DFT results

Si(001)-(2×1) slab with the remaining surface sites passivated by hydrogen, band of the wag of SiH2 bonded to C and Cl (one mode per cell) at the reacting site after the step SiH2Cl2(g) → SiH2Cl* + Cl* (at the two atoms of one dimer (bare Si and bare C)), 2.4 nm² supercell
functional: DFT (PBEsol)
remark: the product may have lower forms
harmonic wavenumber: 833 cm-1